Relaxed structures from a DFT study of interstitial H near the interface of orthorhombic Hf0.5Zr0.5O2(100) on amorphous Al2O3

They can include metastable forms and reference structures, such as a clean host or a free molecule. Learned potentials proposed many of the starting structures, and made any amorphous part.

A periodic cell (Al108HHf50O362Zr50, net moment 1 μB), relaxed in HSE06:
571
Lattice="11.3553 11.343 0 -11.2586 11.343 0 0 0 24.4208" pbc="T T T"
O -7.689 8.175 0.118
O 3.62 8.176 0.119
O -3.767 8.675 0.105
O 7.536 8.673 0.107
O -6.822 10.78 0.094
O 4.485 10.776 0.096
O -5.048 12.941 0.096
O 6.259 12.942 0.098
O -4.144 15.308 0.056
O 7.163 15.313 0.063
O 1.389 3.397 0.167
O -2.673 6.109 0.171
O 1.427 14.738 0.16
O -6.555 15.836 0.23
O 4.752 15.838 0.23
O -2.626 17.445 0.171
O -1.227 10.074 0.39
O 10.078 10.072 0.39
O -0.167 6.46 0.514
O -9.498 10.993 0.517
O 1.812 10.995 0.521
O -2.289 13.525 0.477
O 9.018 13.532 0.479
O -0.121 17.802 0.512
Zr -4.892 11.113 0.945
Zr 6.412 11.115 0.948
Zr 4.149 6.384 1.056
Zr -9.343 12.985 1.132
Zr 1.959 12.99 1.134
Zr -2.389 15.591 1.149
Zr 4.197 17.729 1.054
Zr -2.434 4.256 1.15
Zr -0.202 8.313 1.23
Zr -0.154 19.655 1.23
Hf 1.081 5.068 1.417
Hf 1.126 16.41 1.415
Hf -3.748 7.217 1.506
Hf -8.057 9.736 1.46
Hf 3.248 9.735 1.466
Hf 9.919 11.964 1.548
Hf -5.714 14.387 1.464
Hf 5.59 14.389 1.464
Hf -3.702 18.555 1.507
Hf -1.387 11.962 1.552
O -7.478 13.174 1.803
O 3.826 13.174 1.799
O -3.149 10.965 1.96
O 8.157 10.965 1.957
O -0.654 4.049 2.072
O 1.539 8.613 2.073
O -0.609 15.396 2.078
O 1.587 19.958 2.071
O -5.376 6.192 2.237
O 5.927 6.189 2.24
O -1.852 7.931 2.422
O -1.807 19.27 2.416
O 0.418 1.149 2.485
O 2.799 5.651 2.52
O -6.218 10.223 2.463
O 5.087 10.223 2.465
O 0.468 12.492 2.494
O 2.846 16.995 2.518
O -3.948 14.76 2.562
O 7.358 14.763 2.564
O -7.449 8.01 2.734
O 3.856 8.009 2.737
O -5.203 12.568 2.708
O 6.102 12.568 2.703
O 1.628 3.409 2.787
O -2.936 5.676 2.796
O 1.677 14.751 2.778
O -2.892 17.015 2.798
O -0.751 10.303 2.874
O -0.704 21.643 2.868
O 0.383 6.421 3.094
O -4.202 8.556 3.099
O 7.101 8.555 3.097
O -8.655 10.957 3.112
O 2.65 10.952 3.12
O 0.431 17.765 3.089
O -1.858 13.126 3.206
O 9.448 13.127 3.201
O -6.374 15.301 3.213
O 4.932 15.304 3.21
Zr -2.507 9.662 3.711
Zr 8.797 9.658 3.704
Zr -6.908 11.984 3.724
Zr 4.397 11.981 3.724
Zr -0.156 2.898 3.777
Zr 2.112 7.437 3.791
Zr -0.105 14.239 3.78
Zr 2.164 18.778 3.784
Zr -4.711 5.137 3.86
Zr -4.666 16.475 3.865
Hf 3.078 4.091 4.114
Hf -1.417 6.38 4.081
Hf -5.973 8.657 4.085
Hf 5.33 8.652 4.089
Hf -10.5 10.903 4.095
Hf 0.805 10.904 4.108
Hf -3.693 13.189 4.079
Hf 7.612 13.192 4.072
Hf 3.125 15.435 4.109
Hf -1.371 17.712 4.076
O -3.572 11.123 4.629
O 7.739 11.124 4.624
O -8.06 13.374 4.63
O 3.24 13.373 4.626
O 1.009 20.213 4.648
O -1.283 4.349 4.665
O -5.845 6.625 4.704
O 5.467 6.622 4.712
O 0.959 8.872 4.652
O -1.234 15.685 4.672
O 0.157 1.288 5.118
O 2.421 5.833 5.121
O -2.08 8.114 5.092
O -6.606 10.398 5.114
O 4.7 10.396 5.114
O 0.21 12.636 5.14
O 2.473 17.177 5.117
O -2.033 19.447 5.081
O -4.311 14.881 5.182
O 6.994 14.886 5.183
O 1.325 3.551 5.409
O -3.201 5.839 5.38
O -7.739 8.13 5.379
O 3.571 8.125 5.384
O -0.918 10.382 5.445
O -5.44 12.644 5.378
O 5.867 12.646 5.364
O 1.369 14.9 5.396
O -3.149 17.171 5.388
O -0.872 21.716 5.435
O -0.169 6.585 5.81
O -4.669 8.87 5.797
O 6.642 8.867 5.794
O -9.202 11.102 5.823
O 2.096 11.098 5.841
O -2.402 13.376 5.826
O 8.903 13.384 5.817
O 4.406 15.65 5.832
O -6.899 15.65 5.837
O -0.115 17.928 5.8
Zr -2.554 4.092 6.408
Zr 4.23 6.368 6.412
Zr -0.287 8.65 6.416
Zr -4.785 10.907 6.395
Zr 6.512 10.905 6.383
Zr -9.298 13.134 6.404
Zr 2.011 13.14 6.404
Zr -2.504 15.419 6.418
Zr 4.287 17.715 6.403
Zr -0.245 19.979 6.392
Hf 0.966 5.151 6.722
Hf -3.535 7.435 6.716
Hf -8.036 9.708 6.736
Hf -1.266 11.96 6.746
Hf 10.033 11.964 6.715
Hf -5.76 14.221 6.747
Hf 5.556 14.221 6.736
Hf 1.02 16.495 6.72
Hf -3.501 18.765 6.71
Hf 3.256 9.697 6.753
O -0.726 3.995 7.303
O -5.221 6.283 7.258
O 6.08 6.276 7.262
O 1.546 8.567 7.289
O -2.982 10.836 7.318
O 8.319 10.833 7.304
O -7.474 13.075 7.309
O 3.844 13.064 7.288
O -0.671 15.35 7.323
O 1.586 19.951 7.295
O 0.461 1.118 7.721
O 2.735 5.663 7.704
O 2.784 17.036 7.7
O -1.769 7.967 7.763
O -6.25 10.217 7.79
O 5.067 10.195 7.787
O 0.513 12.489 7.77
O -4 14.767 7.755
O 7.326 14.758 7.761
O -1.731 19.3 7.752
O -2.857 5.684 7.986
O -7.405 7.972 7.997
O 3.901 7.954 8.013
O -0.636 10.235 8.04
O -5.112 12.504 8.043
O 6.2 12.497 8.025
O 1.697 14.744 8.011
O -2.809 17.015 7.997
O -0.605 21.551 8.023
O 1.612 3.392 8.055
O 0.432 17.658 8.443
O 0.385 6.287 8.453
O -4.129 8.528 8.452
O 7.178 8.519 8.46
O -8.607 10.821 8.492
O 2.712 10.8 8.502
O -1.86 13.146 8.482
O 9.464 13.105 8.477
O -6.348 15.334 8.494
O 4.973 15.357 8.457
Zr -0.194 2.864 9.042
Zr -4.677 5.166 9.01
Zr 2.117 7.388 9.011
Zr 4.44 11.916 9.03
Zr -0.113 14.192 9.034
Zr -4.623 16.5 9.019
Zr 2.17 18.753 8.989
Zr -2.423 9.716 9.079
Zr 8.861 9.718 9.063
Zr -6.858 11.924 9.053
Hf -10.472 10.824 9.288
Hf 3.179 15.357 9.335
Hf -1.386 17.76 9.338
Hf 3.106 4.001 9.364
Hf -1.418 6.377 9.353
Hf -5.909 8.573 9.403
Hf 5.39 8.572 9.405
Hf 0.851 10.877 9.387
Hf -3.646 13.196 9.433
Hf 7.663 13.182 9.411
O -5.934 6.537 9.83
O 5.398 6.537 9.842
O 0.953 8.801 9.926
O -8.052 13.308 9.949
O 3.417 13.385 9.949
O 0.989 20.173 9.918
O -1.243 4.352 9.994
O 7.733 11.148 9.974
O -3.577 11.168 9.978
O -1.088 15.749 10.056
O 2.468 5.731 10.238
O 2.484 17.082 10.226
O 0.211 1.199 10.288
O 7.049 14.915 10.348
O -4.19 14.955 10.342
O -2.014 8.092 10.41
O 0.026 12.55 10.427
O -1.982 19.483 10.415
O -3.244 5.863 10.549
O -6.56 10.33 10.508
O 4.738 10.332 10.525
O -1.006 10.388 10.632
O 10.317 10.452 10.626
O 1.381 14.795 10.605
O -3.154 17.218 10.565
O 1.313 3.481 10.719
O -7.793 8.056 10.656
O 3.537 8.055 10.671
O 5.854 12.648 10.697
O -5.506 12.697 10.72
O -4.532 8.887 11.012
O 6.755 8.876 11.038
O -0.144 18.031 11.124
O -0.178 6.596 11.17
O -9.194 10.924 11.194
O -2.419 13.389 11.204
O 8.938 13.359 11.16
O -6.886 15.57 11.232
O 4.419 15.615 11.236
O 2.068 10.859 11.252
Zr 1.903 12.902 11.41
Zr -9.387 12.9 11.527
Zr 4.109 6.264 11.636
Zr -0.255 8.735 11.631
Zr 4.114 17.618 11.646
Zr -0.21 20.126 11.645
Zr -2.693 4.146 11.657
Zr 6.529 10.841 11.696
Zr -4.769 10.852 11.698
Zr -2.598 15.477 11.677
Hf 0.808 16.434 11.679
Hf 0.801 5.045 11.892
Hf -3.452 7.401 11.958
Hf -3.388 18.74 11.971
Hf -7.93 9.527 12.109
Hf 3.382 9.526 12.103
Hf 5.388 14.051 12.124
Hf -1.201 11.986 12.161
Hf 10.049 11.956 12.181
Hf -5.944 14.059 12.241
O -5.428 6.828 12.334
O 5.908 6.812 12.36
O -0.863 4.127 12.655
O 2.36 5.908 12.734
O -2.888 10.676 12.706
O 8.442 10.659 12.713
O 3.507 13.316 12.682
O -0.676 15.501 12.677
O 2.298 17.157 12.747
O 1.494 8.511 12.813
O -7.864 13.32 12.772
O 1.532 19.86 12.785
O 0.372 1.647 12.922
O 0.446 12.992 12.953
O -4.18 14.73 12.972
O 7.129 14.714 12.951
O -3.008 5.691 13.105
O -1.653 8.056 13.105
O -0.219 10.321 13.099
O -2.92 17.029 13.121
O -1.588 19.417 13.136
O -0.146 21.699 13.117
O -6.126 9.741 13.191
O 5.18 9.796 13.239
O -5.191 12.23 13.213
O 6.166 12.24 13.197
O -7.534 7.636 13.404
O 3.811 7.7 13.42
O -3.937 8.235 13.831
O -1.898 1.975 13.898
Al -0.357 2.983 13.945
O 1.351 3.871 13.919
Al -5.708 7.791 13.879
Al 5.609 7.785 13.906
O 7.374 8.232 13.859
O -8.446 10.425 13.897
O 2.838 10.452 13.93
O -1.832 13.392 13.896
Al -0.26 14.331 13.993
Al 2.122 7.134 14.054
Al -2.646 9.492 14.059
Al 8.673 9.485 14.085
Al 2.113 18.458 14.055
Al 2.871 2.896 14.2
Al 1.156 9.835 14.164
Al 2.996 14.121 14.166
O -6.857 15.124 14.154
Al 1.242 21.241 14.197
O 1.487 14.993 14.342
O 4.446 15.07 14.251
Al -3.355 14.092 14.374
Al 7.934 14.053 14.352
O 0.306 6.373 14.479
O 0.351 17.715 14.545
H 2.789 11.94 14.55
Al -3.663 5.715 14.745
Al -1.177 7.303 14.704
O -5.412 6.058 14.788
O 5.908 6.085 14.806
Al 6.456 11.641 14.818
Al -4.857 11.655 14.835
Al -3.597 17.097 14.755
Al -1.097 18.683 14.759
Al -7.102 9.938 15.008
Al 4.211 9.923 15.007
Al 4.47 5.153 15.214
O 2.652 12.701 15.18
Al 4.487 16.505 15.223
O 1.663 8.4 15.298
O -3.531 10.529 15.265
O 7.781 10.528 15.266
O 1.633 19.769 15.285
O -3.24 4.115 15.417
Al 0.953 4.959 15.411
O 2.756 5.798 15.36
O -1.295 8.989 15.381
O -3.244 15.496 15.447
O 2.799 17.195 15.388
O -1.235 20.384 15.411
O -6.07 8.495 15.489
O 5.189 8.489 15.524
O -4.246 13.128 15.493
O 7.042 13.119 15.493
Al 0.983 16.311 15.484
O -0.519 3.871 15.59
O 0.706 10.862 15.608
O -10.539 10.964 15.64
O -8.937 13.434 15.558
O -0.537 15.283 15.625
O -2.415 6.565 15.731
O -6.237 11.302 15.806
O 5.091 11.268 15.812
O -2.364 17.945 15.758
O -8.077 9.939 16.53
Al 1.84 11.865 16.544
Al -9.607 12.228 16.517
Al -0.351 9.882 16.582
O 3.116 10.106 16.554
Al -0.25 21.298 16.59
Al -1.956 3.98 16.656
Al -1.955 15.364 16.673
Al 2.252 19.981 16.945
O 4.44 4.886 16.968
Al -5.204 8.131 16.991
Al 6.084 8.138 17.02
Al 2.218 8.656 16.96
Al -3.123 10.293 16.965
Al 8.207 10.295 16.963
O 4.47 16.223 16.98
O 1.165 5.238 17.226
Al -3.924 13.318 17.19
Al 7.376 13.32 17.185
O -2.168 13.667 17.249
O -2.232 2.317 17.284
O -3.463 8.614 17.322
O 7.817 8.632 17.348
O 1.225 16.551 17.279
O -4.673 6.446 17.428
O -1.506 10.883 17.432
O 9.808 10.893 17.445
O -4.638 17.808 17.448
Al 2.92 5.674 17.479
Al -6.968 10.995 17.494
Al 4.405 11.039 17.519
Al 2.969 17.024 17.503
Al -2.763 6.868 17.668
O 0.612 12.607 17.661
Al -2.73 18.228 17.701
O 0.465 1.368 17.761
O 3.108 7.403 17.763
O 0.711 9.165 17.808
O -3.953 11.633 17.772
O 7.342 11.627 17.763
O 3.124 18.739 17.797
O 0.754 20.498 17.812
O -5.965 9.409 17.922
O 5.283 9.422 17.919
O -8.469 11.978 17.859
O 2.968 12.129 17.878
O -4.803 14.56 17.888
O 6.486 14.555 17.881
Al -5.318 16.192 17.917
Al 5.978 16.189 17.916
O -2.322 5.074 17.991
O -2.332 16.427 18.02
Al -1.079 12.546 18.101
Al 10.155 12.533 18.218
O -0.985 7.156 18.256
O -0.941 18.476 18.281
Al 0.207 5.857 18.592
Al 0.259 17.19 18.631
O -6.204 11.626 19.009
O 5.14 11.625 19.047
Al -9.615 12.43 19.178
Al 1.729 12.45 19.167
O 3.11 5.358 19.303
Al 0.042 8.336 19.316
O 3.154 16.699 19.325
Al 0.084 19.678 19.313
O 1.217 7.004 19.475
Al -4.368 11.436 19.486
Al 6.968 11.448 19.491
O 1.251 18.341 19.515
Al -6.317 9.219 19.609
Al 4.991 9.24 19.626
O 1.671 2.848 19.745
O -3.329 6.806 19.723
O -1.061 13.4 19.701
O 1.706 14.192 19.728
O -5.388 16.28 19.684
O 5.909 16.278 19.681
O -3.291 18.165 19.733
O -1.119 2.116 19.773
O -0.459 4.738 19.776
Al 3.056 7.251 19.771
O 3.212 9.212 19.84
O -0.433 16.049 19.776
Al 3.097 18.593 19.782
O -6.321 7.48 19.875
O 4.987 7.495 19.868
O -8.091 9.201 19.853
Al -2.269 5.143 19.96
O -10.779 11.19 19.99
O 0.545 11.19 19.974
O 8.824 11.519 20.029
Al -2.237 16.476 19.966
O -1.471 8.903 20.144
O -2.531 11.479 20.107
O -1.433 20.248 20.143
Al 3.048 3.888 20.244
O -3.19 3.705 20.322
Al -5.005 6.46 20.347
Al 6.296 6.467 20.35
O -6.815 14.181 20.335
O 4.489 14.181 20.347
O -3.127 15.017 20.319
Al 3.089 15.227 20.253
Al 0.078 3.203 20.41
O -4.909 10.005 20.364
O 6.427 10.006 20.363
Al -6.816 12.423 20.445
O -4.469 12.973 20.357
O 6.858 12.979 20.376
Al 0.101 14.509 20.393
O -8.499 11.891 20.515
O 2.818 11.892 20.511
Al 4.5 12.428 20.465
Al -4.981 14.718 20.486
Al 6.323 14.727 20.496
Al -2.666 13.283 20.623
Al 8.647 13.327 20.643
Al -1.058 10.597 20.667
Al 10.253 10.589 20.672
Al -9.253 10.245 20.755
Al 2.05 10.249 20.755
O 0.826 8.94 20.974
O 0.863 20.292 20.98
Al -2.403 7.701 21.147
Al -2.356 19.043 21.153
O -1.986 5.999 21.568
O -1.947 17.335 21.568
O 3.034 7.178 21.807
O 3.079 18.517 21.816
O 2.503 4.301 21.936
O 2.536 15.632 21.938
O -3.565 8.713 22.041
O 7.74 8.712 22.048
O -6.26 11.64 21.968
O 5.049 11.633 21.976
O 0.21 2.763 22.121
O -4.89 6.259 22.084
Al -4.989 10.294 22.114
Al 6.322 10.289 22.118
O 0.243 14.078 22.103
O -4.851 17.603 22.086
O -5.021 14.867 22.294
O 6.287 14.867 22.302
O 0.467 6.365 22.446
Al 0.267 8.124 22.416
O -8.524 10.096 22.424
O 2.782 10.098 22.421
O -0.994 10.561 22.42
O 10.287 10.564 22.423
O -2.522 13.401 22.396
O 8.788 13.411 22.408
O 0.511 17.699 22.447
Al 0.317 19.457 22.416
Al 2.124 5.908 22.649
O -6.01 8.891 22.571
O 5.294 8.889 22.562
Al 2.169 17.244 22.651
Al -7.713 8.554 22.811
Al 3.59 8.554 22.813
Al 1.786 2.983 22.916
O -1.443 7.989 22.904
Al 1.814 14.313 22.912
O -1.395 19.327 22.899
Al -4.711 7.782 23.118
Al 6.591 7.78 23.122
Al -7.62 11.485 23.108
Al 3.684 11.482 23.116
Al -1.246 6.006 23.297
Al -1.201 17.341 23.296
Al -1.121 2.475 23.423
Al -2.462 9.579 23.414
Al 8.842 9.578 23.418
O -3.884 10.864 23.401
O 7.422 10.864 23.404
O -8.532 12.946 23.391
O 2.768 12.942 23.386
Al -3.956 13.84 23.402
Al -1.084 13.807 23.42
Al 7.357 13.845 23.415
Al -5.202 16.325 23.414
Al 6.108 16.33 23.417
O -1.269 4.229 23.782
O 0.814 8.938 23.842
Al 0.245 10.678 23.831
O -1.221 15.563 23.778
O 0.856 20.281 23.839
Al 0.287 22.019 23.828
O -0.174 1.096 24.235
O -0.123 12.44 24.24
O -5.38 6.686 24.341
O 5.927 6.683 24.344
O 2.428 5.831 24.374
O 2.475 17.171 24.376
